First-principles data

compound, space group, system, theory, remark, isotropic ²⁹Si hyperfine coupling a [MHz], axial ²⁹Si hyperfine coupling b (A∥ = a + 2b) [MHz]
4H-SiC, P63mc, "interstitial Ta, 4H polytype, charge 0, spin 1/2, about C3v symmetry, nucleus: Si with 4 C at 1.87 to 1.89 Å, 3.68 Å from the atom with the most spin, mean of 3 alike", DD-PBE0 on HSE06 geometries, the isotropic part lacks core polarization, -8.64, -0.92
α-quartz SiO2, -, "point defect Cr_Si, charge -1, spin 3/2, about C2 symmetry, nucleus: Si with 4 O at 1.57 to 1.63 Å, 3.2 Å from the atom with the most spin, mean of 2 alike", DD-PBE0 on HSE06 geometries, the isotropic part lacks core polarization, -7.39, -0.73
Si, -, "(Al_Si–Al_Si) defect complex, charge -1, spin 1/2, about D3d symmetry, nucleus: Si with 4 Si at 2.34 to 2.36 Å, 3.89 Å from the atom with the most spin, mean of 12 alike", DD-PBE0 on HSE06 geometries, the isotropic part lacks core polarization, 1.07, 0.14
β-Si3N4, -, "point defect Zn_Si, charge 0, spin 1, about Cs symmetry, nucleus: Si with 4 N at 1.72 to 1.73 Å, 4.1 Å from the atom with the most spin, mean of 2 alike", DD-PBE0 on HSE06 geometries, the isotropic part lacks core polarization, 13.6, 0.18